First-principles data

Calculations on cubic TiNi2In in Fm-3m, no. 225 with HSE03 yield a theoretical bandgap of 0.00 eV.
Calculations on tetragonal Cs2SrMnI4Br2 in I4/mmm, no. 139 with HSEsol yield a theoretical bandgap of 4.14 eV.
Calculations on Zn3Al in R-3m (on the lattice of Au3Al) with hybrid DFT (HSE06) yield a theoretical bandgap of 0.00 eV.
With HSE12s, we obtain for Cs2TiBr4Cl2 in I4/mmm a theoretical bandgap of 2.81 eV.
With hybrid DFT (HSE06), we obtain for orthorhombic MgTaIr2 in Pmmm, no. 47 a theoretical bandgap of 0.00 eV.
With DFT (r2SCAN), we obtain for orthorhombic In3AlP3As in Amm2, no. 38 a theoretical bandgap of 1.36 eV.
Calculations on Mg2NbAg3 in P4/mmm (on the lattice of Mg2NbPd3) with PBEsol+DMFT yield a theoretical bandgap of 0.00 eV.
Calculations on β-selenious anhydride ((001) plane strained biaxially by +1.6%) with PBE0 yield a theoretical bandgap of 5.75 eV.